First-principles data

With DFT (PBEsol), we obtain for the (11-20) surface of Ir3RhCo4 (R3m) (4.0 Å film) a work function φ of 4.7 eV.